{"compound": "O9Si4Sr", "space_group": "P321, #150", "method": "HSE06", "theoretical smallest valence-to-conduction band separation at the same k-point [eV]": 6.62}
{"compound": "F6Hg3S2Si", "space_group": "P-3m1, #164", "method": "HSE06", "theoretical smallest valence-to-conduction band separation at the same k-point [eV]": 4.80}
{"compound": "Ga2GeTe", "space_group": "I-42d, #122", "method": "HSEsol", "theoretical smallest valence-to-conduction band separation at the same k-point [eV]": 1.10, "calculated density [g cm⁻³]": 5.44, "formation energy ΔEcp relative to the most competing phases [meV/atom]": -15}
{"compound": "CdHg2SeTe2", "space_group": "Cmc21, #36", "method": "HSE06+D3", "theoretical smallest valence-to-conduction band separation at the same k-point [eV]": 0.56, "calculated density [g cm⁻³]": 7.44, "formation energy ΔEcp relative to the most competing phases [meV/atom]": 35}